Computed values

| Formula | Space group | System | Method | Remark | Result |
|---|---|---|---|---|---|
| one H2S molecule on free-standing pristine hexagonal bilayer SiO2 | - | - | RPBE-D3(0) on r²SCAN+rVV10 geometries | r2SCAN+rVV10 missed its lab check on the few such cases measured | physisorption energy (negative if bound) -0.183 eV; intrapore well energy relative to the isolated guest 0.503 eV |
| InGaZnO4 | P2/m | Co on Ga's site, with its cations ordered, in its lowest form at each charge | DD-r²SCAN | the supercell may bias an open shell's anisotropy; not checked against measurements | dE_f/dε for biaxial strain in the (001) plane, tension positive, q = 0 -4 meV/%; slope of defect formation energy vs. axial tensile strain, uniaxial stress in the [100] direction, q = 0 9 meV/% |